Simulation summary

| crystal | symmetry | functional | enthalpy of mixing ΔH$_{mix}$ from the C2/m end members HfTi$_3$O$_8$ and HfZr$_3$O$_8$ [meV per atom] |
|---|---|---|---|
| triclinic HfZrTi$_2$O$_8$ | P$\bar{1}$, no. 2 | AM05 | 8.133 |